First-principles data

ErCoIn5 [#123], palladium incorporated on the cobalt sublattice (Pd_{Co}), on 1 of 4 sublattice sites | PBEsol | a-axis length 4.536 Å | length of lattice vector c 7.388 Å | average distance from the dopant site to its 8 nearest neighbors 2.756 Å | relative change in volume per atom 1.570 %
V2O3 [C2/m], (100) surface, 19.9 Å film | BLYP | electron work function 4.59 eV; vs experiment: V2O3 (R-3c): work function = 4.9 eV (photoemission spectroscopy)
AgY$_{5}$ [P4/mmm], (110) surface plane, film 7.5 angstroms in thickness | PBEsol | specific surface energy 1.04 J/m²
Zr4CuGa [P4/mcc], (101) surface, 4.1 Å film | PBEsol | electron work function 3.73 eV
Pd$_{8}$Fe [I4/mmm] | SevenNet-l3i5 (machine-learned potential) | formation energy -0.01 eV/atom
NbMnIrAl [F-43m] | PBEsol | electronic DOS in a window of about ±0.2 eV centered on the Fermi energy 0.122 states/eV per atom | Voigt–Reuss–Hill shear modulus 116.2 GPa | polycrystalline Young's modulus (Hill) 301.0 GPa | elastic stiffness constant C$_{11}$ 399.6 GPa | elastic stiffness constant C$_{12}$ 167.6 GPa | elastic stiffness constant C$_{44}$ 116.3 GPa
BiRuAs [P2$_{1}$/c], (001) surface plane, film 9.0 angstroms in thickness | vdW-DF2 | electronic DOS in a window of about ±0.2 eV centered on the Fermi energy 0.684 states/eV per atom
Pd8Au2Te [C2/m], (110) surface, 11.6 Å film | optB88-vdW | electron work function 5.21 eV
Bi$_{2}$Zn$_{2}$Ca [P$\bar{3}$m1], (11$\bar{2}$0) surface plane, film 9.1 angstroms in thickness | vdW-DF3-opt2 (remark: doubtful: it includes the strain energy of another functional's geometry) | specific surface energy 0.48 J/m²
TiNbW2Al12 [Pmmm], neutral W vacancy, 32-atom cell, from the pure elements | mBEEF (remark: doubtful: it includes the strain energy of another functional's geometry) | formation energy E$_{f}$ 0.76 eV
YScN2 [I41/amd] | HSE06 | formation energy -1.90 eV/atom
ZnCdI$_{4}$ [P$\bar{4}$m2], Ga replacing Zn, 1-in-4 replacement | DSH | theoretical widest DOS gap near the Fermi level E$_{F}$ 1.729 eV | theoretical occupied-unoccupied gap 0.000 eV